DFT results

NH3/Si(111)-(2×2) adatom/rest-atom reconstruction (bare), coverage 0.65 per nm², intact
functional: r²SCAN+rVV10
remark: this method missed its lab check
adsorption energy, defined as E(adsorbate/surface) − E(surface) − E(free adsorbate): -0.88 eV

gas-phase dissociative electron attachment e⁻ + SiF2(NMe2) → SiF2 + NMe2⁻
functional: r²SCAN-D4//ωB97X-D3(BJ)
remark: not checked against measurements
minimum energy thermochemically required for the reaction at 0 K: 1.77 eV

RhCl(PF3)2 adsorbed on Rh(111) precovered with 5.1 H per nm², 1.57 nm² cell
functional: r²SCAN+rVV10//rev-vdW-DF2
remark: the same calculation in rev-vdW-DF2 missed its lab check on clean surfaces; it may split as it lands; the slab's lower magnetic state isn't used
energy of adsorption (negative = exothermic): -3.80 eV
coverage-induced change in adsorption energy from the clean surface (positive if weaker): 0.06 eV

free-standing wz-GaN(11-20) (bulk space group P6_3mc, thickness of 10 cation layers), with 4 H2O taken up on each face per 29 Å² cell
functional: PBEsol on r²SCAN+rVV10 geometries
remark: not checked against measurements
E_rel (refs. bulk P63mc WZ and free H2O, 0 K): -257.5 meV per cation

gas-phase reaction BH(NMe2)2 → B(NMe2)2 + H
functional: PBE0-D3(BJ)
remark: not checked against measurements
BDE_298: 423.6 kJ/mol
entropy of reaction, ΔS_rxn (T = 298 K, P = 1 bar): 122 J/(mol K)

freestanding (100)-oriented monoclinic HfO2 (P21/c) thin film with a thickness of 6 cation layers, with 2 H2O taken up on each face per 27 Å² cell
functional: HSE06 on r²SCAN+rVV10 geometries
remark: not checked against measurements; sensitive to the arrangement of H
absolute vacuum-level difference between the two surfaces: 0.00 eV
ionisation energy minus that of the adsorbate-free film (taken from the bulk valence band edge, mean of both sides): -0.74 eV

breaking of the silicon-silicon bond in SiH2(OH)-SiH3 (a molecular model of silicon) by the F⁻ ion in water, 3 further explicit waters, etchant at 1 mol/L, associative path
functional: PBE0-D3(BJ)/SMD//B3LYP-D4
remark: this method missed its lab check
ΔGRC relative to isolated reactants (T = 25 °C): 18.4 kJ/mol
Gibbs free energy of the first transition state (Si-F bond formation) relative to the separated reactants at 25 °C: 51.1 kJ/mol
relative Gibbs energy of intermediate 1 (adduct, 25 °C, separated reactants = 0): 35.2 kJ/mol
ΔG(separated reactants → TS2) for Si–Si bond cleavage at 25 °C: 52.6 kJ/mol
Gibbs free energy change at 25 °C from the separated reactants to the second intermediate, with the bond broken and a new group bonded to the central atom: 47.3 kJ/mol
ΔG of the product complex vs. separated reactants (25 °C): -52.2 kJ/mol

non-crystalline In2O3, In atom (bonded to 6 O; 3.74 Å from the defect) at an O vacancy holding two H (charge +2; as one H on metal and a hydroxyl; the missing O was bonded to 4 In; nearest metals In at 1.9 Å, In at 2.2 Å, In at 2.3 Å, In at 2.5 Å and In at 3.7 Å)
functional: HSE06 on r²SCAN geometries
remark: such values missed their lab check, which had only other elements; a learned potential made the glass
¹¹⁵In quadrupolar coupling constant C_Q: -143 MHz

wurtzite OZn in P63mc, no. 186, Li_Zn-H_i pair, charge 0, C3v symmetry, local vibrational mode: the 4th highest of 5, in a phonon gap
functional: DFT-r2SCAN
remark: its lab check passed, but had no case like this
change in harmonic wavenumber upon deuteration at the defect's H site: -5.2 cm-1
harmonic H/D frequency ratio with the defect's H replaced by D: 1.016
change in harmonic vibrational wavenumber on substituting ⁶Li for ⁷Li in the defect: 2.5 cm-1
¹⁶O → ¹⁸O isotope shift of the harmonic frequency for an O atom 0.97 Å from the defect H atom: -10.5 cm-1

Ru(cymene) adsorbed on Ru(0001), cymene: p-cymene
functional: r²SCAN+rVV10//rev-vdW-DF2
remark: the same calculation in rev-vdW-DF2 missed its lab check
energy of formation from Ru(s), CH4(g) and H2(g): 8.39 eV

Ir in Fm-3m, no. 225, point defect Cu_Ir
functional: LAK + defect scattering theory
residual resistivity per atomic percent in the dilute limit: 3.80 μΩ cm per at.%

low-density amorphous InGaZnO4 (5.24 g/cm³), In atom (neighbours O at 2.05, 2.05, 2.06, 2.21 and 2.30 Å; nearest metal Zn at 3.12 Å; 2.61 Å from the defect) at interstitial H (charge +1; as a hydroxyl; nearest metals In at 2.6 Å, In at 2.7 Å, In at 2.7 Å, Zn at 2.7 Å and Zn at 3.6 Å)
functional: HSE06 on r²SCAN geometries
remark: such values missed their lab check, which had only other elements; a learned potential made the glass
¹¹⁵In quadrupolar coupling constant C_Q: -245 MHz
quadrupolar asymmetry parameter ηQ: 0.72

baddeleyite (O2Zr), point defect Os_Zr, net spin 1 μB at charge -1 and 0 μB at charge -2
functional: HISS
remark: such values missed their lab check
E_opt (vertical), electron photoionization to the conduction band from charge -2: 2.13 eV

In-Ga-Zn oxide (amorphous, 3:1:2 metal atomic ratio), O atom (bonded to 3 In and 1 Zn; 3.67 Å from the defect) at interstitial H (charge +1; as a hydroxyl; nearest metals In at 2.4 Å, In at 2.6 Å, In at 2.8 Å, In at 2.9 Å and In at 3.4 Å)
functional: DFT-r2SCAN
remark: not checked against measurements; a learned potential made the glass; without the cell's charged background, about 0.2 eV higher per unit of positive charge; with the core hole its sign may differ
initial-state oxygen 1s core-electron binding energy minus its mean value in the film without defects: 0.19 eV
initial-state O 1s core-level binding energy shift relative to the same atom in the defect-free structure: 0.04 eV

amorphous In-Ga-Zn oxide (In:Ga:Zn = 2:1:2), O vacancy (charge +1; the missing O was bonded to 2 Ga and 1 Zn; nearest metals Ga at 1.6 Å, Ga at 1.9 Å, Zn at 2.1 Å, Zn at 3.0 Å and In at 3.2 Å)
functional: HSE06 on r²SCAN geometries
remark: not checked against measurements; a learned potential made the glass; this form is never the stable one in HSE06
standard deviation σ of the entire In, Ga and H hyperfine pattern in ESR: 41.6 mT
root-mean-square width of the entire electron spin resonance spectrum arising from indium, gallium and hydrogen hyperfine interactions (neglecting the nucleus that broadens it most): 14.5 mT
spin participation number divided by the number of atoms in the cell (N ≈ 160): 0.060

In2PtSr in Cmcm, no. 63, r2SCAN structure, axes a < c < b
functional: HSE06 + Boltzmann transport with a constant mean free path
remark: the same calculation in r2SCAN missed its lab check
ordinary low-field Hall coefficient RH for B ∥ a at 295 K (negative for electrons): -4.31 ×10⁻¹⁰ m³/C
ordinary Hall effect (OHE) coefficient in a weak b-axis magnetic field at 295 K (negative for electrons): 2.36 ×10⁻¹⁰ m³/C
low-field ordinary Hall coefficient RH at 295 K for B ∥ c: -1.51 ×10⁻¹⁰ m³/C
low-field ordinary Hall constant at 295 K, averaged over field directions (positive if hole-like): -1.15 ×10⁻¹⁰ m³/C

second transition state in the aqueous cleavage of the Si-O bond of Si(OH)3-OAs(OH)2 (a cluster model of arsenic-doped oxide) by H3PO4, 3 further explicit waters, etchant at 1 mol/L, associative path; at this point: H transfer
functional: ωB97M-V/SMD//B3LYP-D4
Si-O Wiberg bond order (bond to the leaving group): 0.60
intrinsic atomic orbital partial charge on the central silicon atom: 1.87 e
intrinsic atomic orbital (IAO) charge of the departing oxygen: -0.85 e

4H-CSi, point defect F_C, 4H polytype, hexagonal (h) C site, charge +1, F relaxed off the site, no free-carrier scattering, 1e20 defects/cm³
functional: r²SCAN + T-matrix and Boltzmann transport
remark: this method missed its lab check on dopants that give free carriers; the defect's scattering is probably a little low
300 K lattice thermal conductivity k⊥c: 172 W/(m K)
phonon thermal conductivity parallel to the c-axis at T = 300 K: 148 W/(m K)

Ge-I, point defect Sr_Ge
functional: DD-RSH-CAM
remark: an unsure finite-size correction; not converged with the cell's size; a charge may not be stable; unreliable, as a larger cell changes the relaxation energy greatly; this method missed its lab check on levels
⟨ħω⟩ (e⁻ capture, initial q = -1): 15 meV

amorphous Al2O3 with 7.2 OH per nm², reaction O-H* + MoO2Cl2 → O-MoO2Cl* + HCl at a full inhibitor layer of ethanol (bound by EtOH + OH* → C2H5O* + H2O; 5.4 per nm²), less one molecule per cell,, 1.11 nm² cell, gas at 10 Pa
functional: transition-state theory on rev-vdW-DF2//r²SCAN+rVV10
remark: not checked against measurements; one patch of a glass that a learned potential made; the slab has a lower form; with estimated vibrations
log10 of net reaction events per site per second at 250 °C, disregarding competing reactions: 0.5
log10 of net reaction events per site per second at 400 °C, disregarding competing reactions: 0.1
log10 of net reaction events per site per second at 550 °C, disregarding competing reactions: -0.1

amorphous In-Zn oxide (In:Zn = 1:5), O atom (bonded to 1 In and 3 Zn; 3.01 Å from the defect) at an O vacancy holding one H (charge +1; as H on metal; the missing O was bonded to 4 Zn; nearest metals Zn at 1.8 Å, Zn at 1.8 Å, Zn at 2.4 Å, Zn at 2.9 Å and Zn at 3.1 Å)
functional: DFT-r2SCAN
remark: such values missed their lab check; a learned potential made the glass
¹⁷O NMR quadrupolar coupling parameter C_Q: -2.92 MHz
quadrupolar asymmetry parameter ηQ: 0.68

outward transport of oxygen atoms at the NiSi2 (111) facet terminated by silicon, 2.0 O atoms/nm², from its most stable site up to 2.58 Å deep to that on the surface
functional: RPBE + harmonic transition-state theory on rescaled rev-vdW-DF2 geometries and vibrations
remark: not checked against measurements
log₁₀(k/s⁻¹) at 200 °C: 2.6
log₁₀(k/s⁻¹) at 300 °C: 4.4
log₁₀(k/s⁻¹) at 400 °C: 5.7

gaseous ReOCl, name: chlorooxorhenium
functional: ωB97M-V//ωB97X-D3(BJ)
Re-centred 6s character of the orbital holding the additional electron in the structurally relaxed anion: 62 %
Re-centred 5d character of the orbital holding the additional electron in the structurally relaxed anion: 31 %
O-centred 2p character of the orbital holding the additional electron in the structurally relaxed anion: 6 %
√⟨r²⟩ of the excess-electron orbital at the anion's equilibrium structure: 1.8 Å

gaseous AlMe(vinyl)⁺, singlet, cation of: methyl(vinyl)aluminium
functional: ωB97X-D3(BJ)
zero-point energy: 2.127 eV

hydroxylated (101) face of α-cristobalite (SiO2) bearing 4.9 Q³ silanols per nm², etch step (*O)SiF3 + HBr(g) → *OH + SiBrF3(g) (HBr breaking the last Si-O back bond; once the site has reacted with 2 HF), 1.63 nm² cell
functional: r²SCAN+rVV10
position of the slab's highest filled level prior to reaction, with the vacuum level set to zero: -8.26 eV
position of the slab's lowest empty level prior to reaction, with the vacuum level set to zero: -1.62 eV
slab HOMO energy vs. vacuum after reaction, with any gas-phase product removed: -8.15 eV
slab LUMO energy vs. vacuum after reaction, with any gas-phase product removed: -1.52 eV

the reaction H2O* → OH* + H* on W(110)
functional: RPBE//rev-vdW-DF2
transition-state energy relative to the adsorbed reactant: 0.61 eV
apparent activation energy relative to the gas-phase reactant: 0.28 eV

gas-phase oxygen transfer Ir(C2H4)Cp + N2O → IrO(C2H4)Cp + N2
functional: transition-state theory with Eckart tunneling on PW6B95-D3(BJ)//ωB97X-D3(BJ)
remark: the same calculation in ωB97M-V missed its lab check on rates; spin-contaminated
log10 of the high-pressure-limit rate constant (cm³ molecule⁻¹ s⁻¹) at 100 °C: -18.3
log10 of the high-pressure-limit rate constant (cm³ molecule⁻¹ s⁻¹) at 200 °C: -17.4
log10 of the high-pressure-limit rate constant (cm³ molecule⁻¹ s⁻¹) at 300 °C: -16.8
log10 of the high-pressure-limit rate constant (cm³ molecule⁻¹ s⁻¹) at 400 °C: -16.3

MoN in Pnma, no. 62, W_i diffusion, axes b < c < a
functional: HSE06 on r²SCAN geometries
remark: not checked against measurements; the perfect host can distort, which makes this less sure; a hybrid on so coarse a k-mesh is unreliable in a metal
migration barrier Em (∥ [010]): 2.62 eV

HfO4Zr in Pc, no. 7, Ti_Hf-H_i pair, polar orthorhombic phase, Hf and Zr in alternate (001) planes, charge +1, C1 symmetry
functional: DFT-r2SCAN
d(H–O) at the defect: 0.971 Å
H···A distance (A = nearest acceptor faced by the defect H, here O): 2.104 Å
net spin magnetic moment: 0 μ_B

gas-phase reaction Hf(iPr)(OMe)3 → HfH(OMe)3 + propene
functional: ωB97M(2)//PBE0-D3(BJ)
remark: not checked against measurements
one-step activation enthalpy at 298 K: 148.4 kJ/mol

MgCl2(10-14), reaction Mg(HCOO)* + Cl* + HCOOH(g) → Mg(HCOO)2* + HCl(g) at a top Mg atom (originally bonded to 5 Cl), 1.56 nm² cell
functional: r²SCAN+rVV10
remark: not checked against measurements
reaction energy for uptake of the ligand: -0.20 eV

gaseous PdOBr, name: bromooxopalladium
functional: r²SCAN-D4//ωB97X-D3(BJ)
remark: the doublet is spin-contaminated, so the true gap may differ much
electronic energy difference E(doublet) − E(quartet): 0.23 eV